DFT-r2SCAN run on beta-silicon nitride, vacancy–B defect pair (V_N–B_Si), 3-fold Si-coordinated N site, mean distance 1.73 Å, total magnetic moment 1 μB for q = +1 and 0 μB for q = 0 (remark: one charge is never the lowest (negative U); from an extrapolated curve; such barriers missed their lab check, and real ones can be far lower) finished: Marcus capture barrier (electron capture at charge +1) = 1.88 eV, classical capture barrier from the configuration-coordinate curves (hole capture at charge 0) = 0.26 eV, Marcus capture barrier (hole capture at charge 0) = 0.27 eV
DFT-r2SCAN run on zinc-blende gallium arsenide (F4̄3m, cubic), vacancy–Si defect pair (V_Ga–Si_As), spin-polarized, total moment 0 μB at charge state 0 and 1 μB at charge state -1 (remark: it has rearranged away from the named sites; the same atoms are lower as another defect; one charge is never the lowest (negative U); one vibration describes it poorly; from an extrapolated curve; such barriers missed their lab check, and real ones can be far lower) finished: Marcus capture barrier (electron capture at charge 0) = 0.01 eV, Marcus capture barrier (hole capture at charge -1) = 0.04 eV
DFT-r2SCAN run on 4H-SiC (P63mc), interstitial O, net spin 1 μB at charge +1 and 0 μB at charge 0, in a metastable form at charge 0 (remark: from an extrapolated curve; such barriers missed their lab check, and real ones can be far lower) finished: Marcus capture barrier (hole capture at charge 0) = 0.17 eV
DD-r²SCAN run on monoclinic gallium(III) oxide, vacancy–C defect pair (V_O–C_O), at O sites with 4 Ga neighbors (average 2.01 Å) and 3 Ga neighbors (average 1.87 Å), spin moment 0 μB in the +2 charge state and 1 μB in the +1 charge state, with the +1 charge state in a metastable structure (remark: one charge is never the lowest (negative U); one vibration describes it poorly; the host also self-traps holes; from an extrapolated curve; such barriers missed their lab check, and real ones can be far lower) finished: Marcus capture barrier (hole capture at charge +1) = 0.57 eV
HISS run on diamond-cubic germanium, In–In defect pair (In_Ge–In_Ge), spin-polarized, total moment 0 μB at charge state 0 and 1 μB at charge state -1 (remark: the pair isn't bound at some charges; such barriers missed their lab check, and real ones can be far lower) finished: Marcus capture barrier (electron capture at charge 0) = 0.33 eV, Marcus capture barrier (hole capture at charge -1) = 0.05 eV
HISS run on HfZrO4 (Pc), Sb on Hf's site, net spin 1 μB at charge -2 and 0 μB at charge -3, in a metastable form at charge -3 (remark: one charge is never the lowest (negative U); the same atoms are lower as another defect; from an extrapolated curve; such barriers missed their lab check, and real ones can be far lower) finished: Marcus capture barrier (electron capture at charge -2) = 0.06 eV
HISS run on rutile germania (P4₂/mnm, tetragonal), Pd at the Ge position (Pd_Ge), spin-polarized, total moment 0 μB at charge state 0 and 1 μB at charge state -1 (remark: such barriers missed their lab check, and real ones can be far lower) finished: Marcus capture barrier (electron capture at charge 0) = 0.07 eV, classical capture barrier from the configuration-coordinate curves (hole capture at charge -1) = 1.12 eV, Marcus capture barrier (hole capture at charge -1) = 0.89 eV
DD-r²SCAN run on monoclinic HfO2 (P21/c), Ca on Hf's site next to interstitial F, net spin 0 μB at charge -1 and 1 μB at charge -2 (remark: the same atoms are lower as another defect; a lower electronic state was found; it has rearranged away from the named sites; one charge is never the lowest (negative U); the host also self-traps holes; from an extrapolated curve; such barriers missed their lab check, and real ones can be far lower) finished: Marcus capture barrier (hole capture at charge -2) = 0.03 eV
DFT-r2SCAN run on zinc telluride (F4̄3m, cubic), Cu at the Zn position (Cu_Zn), spin-polarized, total moment 1 μB at charge state 0 and 0 μB at charge state -1 (remark: depends on the cell's size; such barriers missed their lab check, and real ones can be far lower) finished: Marcus capture barrier (hole capture at charge -1) = 0.07 eV
DD-r²SCAN run on wurtzite gallium nitride, interstitial Ta (Taᵢ), total spin moment of 1 μB in the +2 charge state and 0 μB in the +1 charge state, with a metastable structure in the +2 charge state (remark: the same atoms are lower as another defect; other motions may carry the capture; such barriers missed their lab check, and real ones can be far lower) finished: Marcus capture barrier (hole capture at charge +1) = 0.61 eV
DFT-HSE06 run on carbon (Fd3̄m, cubic), Nb substitutional (Nb_C), spin-polarized, total moment 0 μB at charge state +1 and 1 μB at charge state 0 (remark: other motions may carry the capture; such barriers missed their lab check, and real ones can be far lower) finished: Marcus capture barrier (electron capture at charge +1) = 1.66 eV, Marcus capture barrier (hole capture at charge 0) = 1.20 eV
HISS run on monoclinic ZrO2 (P21/c), Pt on Zr's site, net spin 1 μB at charge +1 and 0 μB at charge 0 (remark: the carrier changes its orbital on the way; the host also self-traps holes; such barriers missed their lab check, and real ones can be far lower) finished: Marcus capture barrier (hole capture at charge 0) = 0.01 eV
DFT-HSE06 run on alpha-aluminum oxide, Ni at the Al position (Ni_Al), spin-polarized, total moment 1 μB at charge state 0 and 2 μB at charge state -1 (remark: the carrier changes its orbital on the way; such barriers missed their lab check, and real ones can be far lower) finished: Marcus capture barrier (hole capture at charge -1) = 0.15 eV
HISS run on hexagonal La2O3 (P-3m1), Sb on La's site, net spin 0 μB at charge +2 and 1 μB at charge +1, in a metastable form at charge +2 (remark: one charge is never the lowest (negative U); such barriers missed their lab check, and real ones can be far lower) finished: Marcus capture barrier (electron capture at charge +2) = 0.43 eV
HISS run on zinc-blende SiGe, vacancy–B defect pair (V_Si–B_Si), chemically ordered alloy, total spin moment of 0 μ_B in the +1 charge state and 1 μ_B in the 0 charge state (remark: the same atoms are lower as another defect; such barriers missed their lab check, and real ones can be far lower) finished: Marcus capture barrier (electron capture at charge +1) = 1.81 eV, classical capture barrier from the configuration-coordinate curves (hole capture at charge 0) = 0.04 eV, Marcus capture barrier (hole capture at charge 0) = 0.06 eV
DFT-HSE06 run on anatase TiO2 (I41/amd), Cr on Ti's site, net spin 2 μB at charge +2 and 1 μB at charge +1 (remark: the same atoms are lower as another defect; the spin is unsure; other motions may carry the capture; from an extrapolated curve; such barriers missed their lab check, and real ones can be far lower) finished: Marcus capture barrier (electron capture at charge +2) = 0.58 eV
DD-r²SCAN run on diamond cubic Si (Fd-3m), As on Si's site next to Sb on Si's site, net spin 0 μB at charge +2 and 1 μB at charge +1 (remark: the pair isn't bound at some charges; such barriers missed their lab check, and real ones can be far lower) finished: Marcus capture barrier (electron capture at charge +2) = 0.37 eV, classical capture barrier from the configuration-coordinate curves (hole capture at charge +1) = 0.55 eV, Marcus capture barrier (hole capture at charge +1) = 1.18 eV
HISS run on zinc-blende indium phosphide (F4̄3m, cubic), Na at the In position (Na_In), spin-polarized, total moment 0 μB at charge state 0 and 1 μB at charge state -1 (remark: the spin is unsure; one vibration describes it poorly; from an extrapolated curve; such barriers missed their lab check, and real ones can be far lower) finished: Marcus capture barrier (electron capture at charge 0) = 0.01 eV, classical capture barrier from the configuration-coordinate curves (hole capture at charge -1) = 0.68 eV, Marcus capture barrier (hole capture at charge -1) = 0.26 eV
DFT-r2SCAN run on tetragonal STO, Au at the Ti position (Au_Ti), spin-polarized, total moment 0 μB at charge state +1 and 1 μB at charge state 0 (remark: one charge is never the lowest (negative U); the carrier changes its orbital on the way; depends on the cell's size; may include a distortion of the host itself; such barriers missed their lab check, and real ones can be far lower) finished: Marcus capture barrier (electron capture at charge +1) = 0.01 eV, classical capture barrier from the configuration-coordinate curves (hole capture at charge 0) = 0.02 eV, Marcus capture barrier (hole capture at charge 0) = 0.02 eV
DFT-r2SCAN run on 2H-tungsten disulfide, W vacancy (V_W), spin-polarized, total moment 0 μB at charge state 0 and 1 μB at charge state -1 (remark: such barriers missed their lab check, and real ones can be far lower) finished: Marcus capture barrier (hole capture at charge -1) = 0.01 eV